DFT results

r2SCAN predicts that trigonal Ga2Ge4O14Ra3 (space group #150) has an average Ra Bader charge of 1.68 e, an average Ga Bader charge of 1.90 e, an average Ge Bader charge of 2.50 e and an average O Bader charge of -1.34 e.

r2SCAN gives tetragonal AlAsO4 (aluminum arsenate) (space group #82) an average Al Bader charge of 2.59 e, an average As Bader charge of 2.96 e and an average O Bader charge of -1.39 e.

r2SCAN predicts that La2Pd4AgGe3 (space group P-4m2) has an average La Bader charge of 1.64 e, an average Pd Bader charge of -0.69 e, an average Ag Bader charge of -0.19 e and an average Ge Bader charge of -0.11 e.

r2SCAN gives orthorhombic BPd4Sr (space group #62) an average Sr Bader charge of 1.39 e, an average Pd Bader charge of -0.40 e and an average B Bader charge of 0.21 e.

r2SCAN predicts that orthorhombic C4FeLu2 (space group #72) has an average Lu Bader charge of 1.88 e, an average Fe Bader charge of 0.63 e and an average C Bader charge of -1.10 e.

r²SCAN+rVV10 gives monoclinic FOTl3 (space group #11) an average Tl Bader charge of 0.65 e, an average O Bader charge of -1.17 e and an average F Bader charge of -0.79 e.

r2SCAN predicts that rhombohedral Al7Y6 (space group #166) has an average Y Bader charge of 1.01 e and an average Al Bader charge of -0.87 e.

r²SCAN+rVV10 gives monoclinic C15H21NO3 (space group #4) an average C Bader charge of 0.26 e, an average H Bader charge of 0.03 e, an average O Bader charge of -1.15 e and an average N Bader charge of -1.07 e.

r2SCAN predicts that orthorhombic Mg2Sn2Y (space group #63) has an average Y Bader charge of 1.51 e, an average Mg Bader charge of 0.83 e and an average Sn Bader charge of -1.57 e.

r2SCAN predicts that L12 CrPd3 (space group #221) has an average Cr Bader charge of 1.02 e and an average Pd Bader charge of -0.34 e.

r2SCAN predicts that ScNi6As4 (space group P-6m2) has an average Sc Bader charge of 1.60 e, an average Ni Bader charge of 0.08 e and an average As Bader charge of -0.51 e.

r2SCAN predicts that tetragonal ordered VW0.5Mo2.5 (space group #139) has an average V Bader charge of 0.75 e, an average W Bader charge of -0.31 e and an average Mo Bader charge of -0.24 e.

r2SCAN predicts that tetragonal CoMg2Rh9 (space group #123) has an average Mg Bader charge of 1.62 e, an average Co Bader charge of 0.51 e and an average Rh Bader charge of -0.42 e.

r2SCAN predicts that tetragonal CoZnZr6 (space group #139) has an average Zr Bader charge of 0.43 e, an average Co Bader charge of -1.37 e and an average Zn Bader charge of -1.20 e.

r²SCAN+rVV10 gives monoclinic Bi2Ca2Zn (space group #14) an average Ca Bader charge of 1.40 e, an average Zn Bader charge of 0.03 e and an average Bi Bader charge of -1.42 e.

r²SCAN+rVV10 predicts that orthorhombic S5SbSnSr2 (space group #36) has an average Sr Bader charge of 1.57 e, an average Sn Bader charge of 1.31 e, an average Sb Bader charge of 1.13 e and an average S Bader charge of -1.12 e.